Simulation summary

| Compound | Symmetry | Case | Theory | Remark | Result |
|---|---|---|---|---|---|
| product complex of the gas-phase protolysis Ta((CH3)3CN)(N(CH3)2)3 + HI → Ta((CH3)3CN)(N(CH3)2)2I + HN(CH3)2 | - | singlet | r2SCAN-D4//ωB97X-D3(BJ) | not checked against measurements | 298 K enthalpy referenced to the isolated reactants -144.8 kJ/mol |
| gaseous IrH(chd) | - | name: (1,3-cyclohexadiene)hydridoiridium | binary-encounter-Bethe (BEB) theory on G0W0 levels//ωB97X-D3(BJ) | not checked against measurements | 8 eV total electron ionisation (EI) cross-section 0.0428 Å²; 10 eV total electron ionisation (EI) cross-section 1.09 Å²; 12 eV total electron ionisation (EI) cross-section 2.70 Å²; 15 eV total electron ionisation (EI) cross-section 5.76 Å²; 20 eV total electron ionisation (EI) cross-section 10.9 Å²; 30 eV total electron ionisation (EI) cross-section 18.0 Å² |
| Ti(NMe2)4 adsorbed on bare Si0.5Ge0.5(100), with buckled dimers (p(2×2)) | - | coverage 0.82 per nm², intact | rev-vdW-DF2//r2SCAN+rVV10 | the same calculation in r2SCAN+rVV10 missed its lab check; partly dissociated, with a bond stretched by over 18%; one random arrangement of the alloy | E$_{ads}$ (negative for stable adsorption) -2.78 eV |
| amorphous Si$_{3}$N$_{4}$ surface terminated with 4.3 NH$_{2}$ and 4.3 NH per nm² | - | etch step (*N)3Si(NH2) + HF(g) + H2O(g) → (*N)2SiF(NH2) + *NH + H2O(g) (HF breaking the Si-N back bond, with H2O as the proton's relay), at the Si that starts bonded to N at 1.72, N at 1.75, N at 1.77 and N at 1.77 Å, whose 1.77 Å bond breaks, 1.16 nm² cell | HSE06-D3(BJ)//r2SCAN+rVV10 | r2SCAN+rVV10 missed its lab check on barriers; a higher saddle may lie on the way; a lower path may exist; its edge-sharing tetrahedra may be unusually reactive; one patch of a glass that a learned potential made; one site of one small amorphous model; the surface is metastable, as it has a lower form | saddle-point energy relative to the separated-reactant asymptote 0.49 eV |
| alpha-Al$_{2}$O$_{3}$ | #167 | substitutional Nb on the Al site, net spin 0 μB at charge +2 and 1 μB at charge +1 | HISS | such values missed their lab check | E(q = +2, R$_{eq}$ of q = +1) − E(q = +2, R$_{eq}$ of q = +2) 1.29 eV; Huang–Rhys factor in charge state +2, starting from the geometry of charge state +1 15; effective harmonic phonon energy of the q = +2 potential energy curve in the +2/+1 configuration coordinate diagram 77 meV; E(q = +1, R$_{eq}$ of q = +2) − E(q = +1, R$_{eq}$ of q = +1) 1.33 eV; Huang–Rhys factor in charge state +1, starting from the geometry of charge state +2 16; effective harmonic phonon energy of the q = +1 potential energy curve in the +2/+1 configuration coordinate diagram 76 meV |
| a-InGaZnO (In:Ga:Zn = 2:3:1) | - | O atom (neighbours Ga at 1.83 Å (which has 3 O), Ga at 1.85 Å (4 O), Ga at 1.87 Å (5 O); 2.45 Å from the defect) at interstitial H (charge -1; as H on metal; nearest metals Ga at 1.6 Å, Ga at 2.3 Å, Ga at 2.5 Å, Ga at 2.7 Å and Ga at 3.0 Å) | r2SCAN ΔSCF | not checked against measurements; a learned potential made the glass; usually not the lowest form at this charge; without the cell's charged background, about 0.2 eV higher per unit of positive charge | O 1s binding energy relative to the average for oxygen in the defect-free film -0.11 eV |
| wurtzite ZnO(10-10) hydroxylated to 3.0 terminal and 3.0 bridging OH plus 3.0 adsorbed H$_{2}$O per nm² | - | W atom (in F5W; bonded to 5 F, and to O of the surface) of the adsorbed product of the step O-H* + WF6 → O-WF5* + HF, coverage 0.75 per nm² | r2SCAN+rVV10 | the product may have lower forms | distance from W to its nearest bonded F neighbour 1.84 Å; d$_{max}$(W–F) 1.92 Å; adsorbate–substrate bond distance d(W–O) 1.76 Å; vertical distance above the highest heavy atom of the adsorbate-free surface 1.7 Å |
| hexagonal La$_{2}$O$_{3}$ | #164 | Hf–Y complex (Hf$_\text{La}$–Y$_\text{La}$), charge 0, spin 1/2, about C1 symmetry, nucleus: La with 7 O at 2.34 to 2.67 Å, 6.59 Å from the atom with the most spin | r2SCAN on HSE06 geometries | - | ∫(ρ↑ − ρ↓) dV over the atom's Voronoi cell 0.006 electrons |
| 0.25 ML O(hcp)/Ru(0001)-(2×2) | - | O atom (bonded to S) of intact adsorbed SO2, coverage 0.99 per nm² | r2SCAN ΔSCF on r2SCAN+rVV10 geometries | not checked against measurements | O 1s binding energy shift relative to O bonded to S in gas-phase SO$_{2}$ (work function of the adsorbate-free surface added) -4.62 eV; O 1s BE shift, initial-state part (adsorbate-free surface WF added, reference: O bonded to S in gas-phase SO$_{2}$) -1.07 eV; electronic relaxation part of the work-function-corrected oxygen 1s XPS shift vs. O attached to S in SO$_{2}$ vapour (Φ of the adsorbate-free surface added) -3.55 eV |
| ligand exchange between [Hf(C$_{2}$H$_{4}$NO$_{2}$)(OH)$_{5}$]²⁻ and C$_{2}$H$_{5}$NO$_{2}$ in water (yielding [Hf(C$_{2}$H$_{4}$NO$_{2}$)$_{2}$(OH)$_{4}$]²⁻ + H$_{2}$O) | - | ligand, in any protonation state: glycinate | ωB97M-V/SMD//B3LYP-D4 with 12 explicit outer waters | not checked against measurements, and ωB97M-V/SMD's mean absolute error on binding constants is 2.5 log units | logarithm of the equilibrium constant (log_10 K) at 25 °C -0.4; standard molar Gibbs energy of reaction at 25 °C 2.2 kJ/mol |
| In-N bond breaking by OH⁻(aq) in InN modeled as an In(NH$_{2}$)$_{2}$(NH$_{3}$)-NHIn(NH$_{2}$)$_{2}$(NH$_{3}$) cluster | - | 3 further explicit waters, etchant at 1 mol/L, hydrolysis | PBE0-D3(BJ)/SMD//B3LYP-D4 | this method missed its lab check; the metal has fewer neighbors than in many solids, so may react far more easily than its film; the metal may hold too few waters; ωB97M-V's barriers on metals are below measured ones; forms with a further bridge, which can be much lower, were left out | Δ‡G at 25 °C (greatest increase from the reactants or any preceding local minimum) 41.0 kJ/mol; common logarithm of the transition-state theory (TST) rate per bond per second in 1 molar etchant at 25 °C 5.6 |
| amorphous gallium zinc oxide with an atomic Ga:Zn ratio of 1:1 | - | O atom (bonded to 1 Ga and 2 Zn at 1.83 to 1.93 Å), defect-free, quenched sample 7 | HSE06 on r2SCAN geometries | such values missed their lab check; a learned potential made the glass | C_Q(¹⁷O) 6.15 MHz |
| Pd_2/(2×1)-O/Mo(110) (θ_O = 0.5 ML, O at 3-fold hollow sites) | - | lowest form found, including any reaction with the surface | RPBE | the same calculation in r2SCAN+rVV10 missed its lab check; may include a change of the surface itself; it reacts with the surface, and a lower structure may well be missing | −E$_{form}$ per atom of the adsorbed cluster, relative to isolated adatoms (positive = stable) 0.22 eV; E$_{bind}$ per atom, free-atom reference (positive = stable) 3.02 eV |
| a-In-Ga-Zn-O (In:Ga:Zn = 1:1:4) containing an O_i defect | - | - | HSE06 hybrid DFT | a learned potential made the glass; not checked against measurements; it may sooner change its charge at most sites; a lower hop is often missed | standard deviation over sites of the lowest single-hop barrier (charge 0, the O-O bond passes to another pair of O) 0.35 eV |
| gas-phase formation of IrH(acac)(SH)(CO)$_{2}$ from Ir(acac)(CO)$_{2}$ and H$_{2}$S via oxidative addition | - | acac: acetylacetonate | ωB97M-V//ωB97X-D3(BJ) | this method missed its lab check on transition metals' reaction enthalpies | enthalpy change from reactants to products at 298 K -24.2 kJ/mol; free enthalpy of reaction Δ$_{r}$G at 100 °C and 1 bar 30.4 kJ/mol; free enthalpy of reaction Δ$_{r}$G at 200 °C and 1 bar 45.4 kJ/mol; free enthalpy of reaction Δ$_{r}$G at 300 °C and 1 bar 60.3 kJ/mol; free enthalpy of reaction Δ$_{r}$G at 400 °C and 1 bar 75.0 kJ/mol |
| fourth transition structure for aqueous hydrolysis of Si-O in Si(OH)$_{2}$F-OSi(OH)$_{3}$, as a cluster model of SiO$_{2}$ | - | 6 further explicit waters, in pure water, associative path; at this point: Si-O breaks | B3LYP-D4/C-PCM | - | Si–O distance to the leaving group 2.561 Å; absolute value of the imaginary frequency 57 cm⁻¹ |
| first intermediate of aqueous H$_{2}$O$_{2}$-driven oxidation of the Cd-Te bond of Cd(OH)(H$_{2}$O)$_{2}$-TeH, a CdTe cluster model | - | 3 further explicit waters, etchant at 1 mol/L, multistep oxidation; at this point: with the bond whole and no new group other than water on the metal after the oxidant has split | ωB97M-V/SMD//B3LYP-D4 | - | Wiberg bond index of the Cd–Te bond to the leaving group 0.31; charge of the central Cd in Knizia's intrinsic atomic orbital scheme 1.46 e; IAO atomic charge on the departing Te atom 0.63 e |
| amorphous In-Ga oxide (In:Ga = 1:1) | - | O atom (bonded to 2 In and 2 Ga; 3.35 Å from the defect) at an O vacancy holding one H (charge -1; as H on metal; the missing O was bonded to 2 In and 2 Ga; nearest metals Ga at 2.3 Å, In at 2.3 Å, Ga at 2.5 Å, In at 2.7 Å and Ga at 2.8 Å) | HSE06 on r2SCAN geometries | such values missed their lab check; a learned potential made the glass; it may ionize in a larger cell; metals trap two of the electrons, and in HSE06 such forms are almost never as stable as charge +1 | C_Q(¹⁷O) -3.49 MHz |
| a-SiO_x with x = 1.5 (simulation cell: Si$_{44}$O$_{66}$) | - | one NH3 molecule, at one cell's bottleneck, in a ring of 7 Si and 5 O atoms, centred 1.57 Å from the nearest atom of the undisturbed glass, closest contact H to O 1.80 Å, at the transition state | r2SCAN+rVV10 | the glass is a bond-switching model; for the intact gas, which may also react with the glass; a lower path may be missing | molecular Bader charge 0.02 e; longest intramolecular bond length 1.024 Å; maximum displacement d$_{max}$ of any glass atom 0.95 Å; glass strain energy 2.17 eV |
| bare Rh(111) surface | - | band of the symmetric Rh-N stretch of NH bonded to N and two Rh (mixed with the skeletal bend at NH bonded to N and two Rh; skeletal bend at Rh bonded to N and 9 Rh; one mode per cell) at the reacting site after the step N2H4 → NHNH2* + H* (N2H4 dissociates at a bond to H), 1.0 nm² cell | r2SCAN+rVV10 | not checked against measurements; the product may have lower forms | IR intensity per cell with the field normal to the surface 0.4 km/mol |
| a-In-Sn-Zn-O (In:Sn:Zn = 1:1:1) containing an H_i defect | - | mean over samples | DD-PBE0 + transition-state theory with r2SCAN prefactors | a learned potential made the glass; the activation energy is too high, to judge by measurements on In-Ga-Zn oxides | E$_{a}$ from an Arrhenius fit of the defect diffusivity over 100–400 °C, charge state +1 1.32 eV |
| Ti at the Σ9 (221)[1-10] symmetric tilt grain boundary in fcc Ir | - | substituting for Ir, 4.51 solute atoms per nm² | PBEsol + SOC + Landauer transport | the same calculation in r2SCAN missed its lab check on pure metals' clean boundaries; may not be converged | ΔRA relative to the clean boundary 0.282 fΩ m²; specific resistance 0.954 fΩ m²; electron reflection coefficient R (mean) 64.1 %; Landauer conductance per unit area 0.6721 ×10¹⁵ S/m² |
| amorphous indium zinc oxide with an atomic In:Zn ratio of 1:1 | - | In atom (neighbours O at 2.12, 2.25, 2.26, 2.30 and 2.33 Å; H at 1.79 Å; nearest metal In at 3.15 Å; 1.79 Å from the defect) at interstitial H (charge -1; as H on metal; nearest metals In at 1.8 Å, Zn at 2.6 Å, In at 3.1 Å, Zn at 3.1 Å and Zn at 3.1 Å) | LAK ΔSCF on r2SCAN geometries | not checked against measurements; a learned potential made the glass; usually not the lowest form at this charge; without the cell's charged background, about 0.2 eV higher per unit of positive charge | In 3d binding energy relative to the average for indium in the defect-free film -0.39 eV |
| wurtzite AlN | P63mc | Sc on Al's site next to a vacancy of Al, charge 0, spin 3/2, about Cs symmetry, nucleus: Al with 4 N at 1.88 to 1.89 Å, 1.89 Å from the atom with the most spin, mean of 2 alike | DD-PBE0 on HSE06 geometries | - | quadrupole coupling constant C$_{Q}$(²⁷Al) 3.22 MHz; ∫(ρ↑ − ρ↓) dV over the atom's Voronoi cell 0.004 electrons |
| monoclinic HfO2 | P21/c | Nb on Hf's site next to Sn on Hf's site, charge -2, spin 1/2, about C1 symmetry, nucleus: Nb with 7 O at 1.95 to 2.28 Å, part of the defect and with the most spin | DD-PBE0 on HSE06 geometries | transition-metal guests' couplings missed their lab check; much of the isotropic part may be the PAW potential's error; the PAW potential put a test molecule's isotropic part far off; the orbital term is left out, and may be large | A$_{iso}$(⁹³Nb) -257 MHz |
| dissociation of adsorbed CH$_{3}$N(CH$_{3}$)CH$_{2}$CH(O)N(CH$_{3}$)CH$_{3}$ into adsorbed CH$_{3}$N(CH$_{3}$)CH(O)CHN(CH$_{3}$)CH$_{3}$ and H on Co(0001) | - | - | r2SCAN+rVV10//rev-vdW-DF2 | not checked against measurements | reaction energy relative to isolated adsorbed species, without coadsorbate interactions 0.32 eV |
| solid Ti(C9H16NO2)2(NEt2)2 (C9H16NO2 has SMILES COCCCN=C(C)C=C(C)[O-]) | - | molecular crystal, space group C2/c, 2 formula units per primitive cell, hypothetical packing copied from the Zr analogue | r2SCAN+rVV10//rev-vdW-DF2 | the same calculation in rev-vdW-DF2 missed its lab check on differences between like compounds | static sublimation energy without vibrational contributions 168.8 kJ/mol; sublimation enthalpy at 298 K, estimated as the static lattice energy magnitude minus 2RT 163.8 kJ/mol |
| hydroxylated α-quartz SiO$_{2}$(0001) (9.7 geminal silanols/nm²) | - | etch step (*O)SiF3 + HF(g) + MeOH(g) → *OH + CH3OH(g) + SiF4(g) (HF breaking the last Si-O back bond, with MeOH as the proton's relay; once the site has reacted with 1 HF), 1.44 nm² cell | RPBE//r2SCAN+rVV10 | r2SCAN+rVV10 missed its lab check on barriers | barrier height ΔE‡ above the adsorbed pre-reaction complex 2.09 eV; saddle-point energy relative to the separated-reactant asymptote 1.33 eV; reverse barrier height measured from the adsorbed product state 1.74 eV; max(E$_{later}$ − E$_{earlier}$) over all pairs of states on the reaction pathway, desorption included 2.09 eV |
| an O vacancy with added 2 F near the interface of amorphous HfO2 on amorphous SiO2 (model 2) | - | 1.0 Å into the amorphous HfO2 from interface 1 | r2SCAN meta-GGA | one site in one model; not checked against measurements | energy gained by binding 2 separate interstitial F atoms from 6.0 Å into a-HfO$_{2}$ (positive if bound), E$_{F}$ at the bottom of the a-HfO$_{2}$ conduction band -0.14 eV |
| interstitial H near the interfaces of the Si(001)/SiO$_{2}$/Hf$_{0.5}$Zr$_{0.5}$O$_{2}$ stack | - | 0.6 Å into the amorphous SiO2 from interface 2, the first interface of SiO2 with Hf0.5Zr0.5O2, bonded to 1 O at charge +1, bonded to 1 Hf at charge -1, Fermi level at the VBM of Si, against H2 molecules | HSE06 hybrid DFT | one site in one model; its depth differs with its charge; not checked against measurements | E^f (q = -1) 0.69 eV |
| a 6-layer stack of WS2 in AbA BcB AbA CaC AbA BcB stacking | - | sites lettered from the bottom, anions in capitals | HSE06 on r2SCAN+rVV10 geometries | not checked against measurements | ΔV (electrostatic potential averaged over atomic sites, layer 2 − layer 1, counted from the bottom) -40.9 mV; ΔV (electrostatic potential averaged over atomic sites, layer 3 − layer 2, counted from the bottom) 49.1 mV; ΔV (electrostatic potential averaged over atomic sites, layer 4 − layer 3, counted from the bottom) 49.2 mV; ΔV (electrostatic potential averaged over atomic sites, layer 5 − layer 4, counted from the bottom) -49.3 mV; ΔV (electrostatic potential averaged over atomic sites, layer 6 − layer 5, counted from the bottom) -54.3 mV |
| surface reaction SiH$_{2}$I$_{2}$(ad) → SiHI$_{2}$(ad) + H(ad) on the Si termination of C54-TiSi$_{2}$(111) in the presence of 8.8 preadsorbed Br atoms per nm² | - | 1.36 nm² cell | harmonic transition-state theory on rev-vdW-DF2 | this method missed its lab check on clean surfaces' barriers; the layer has a lower arrangement that the search missed; the barrier may be too high, as the path starts above the reactants' lowest state; the surface itself rearranges; counts from the reactant's rearranged layer; the top may be too high, as its layer is in a higher form than the reactant's; the search may have missed a lower arrangement of the layer; may include a further rebuilding of the surface; the layer is metastable | log10 of the reactive sticking coefficient at 300 °C, neglecting site blocking by the layer -18.3 |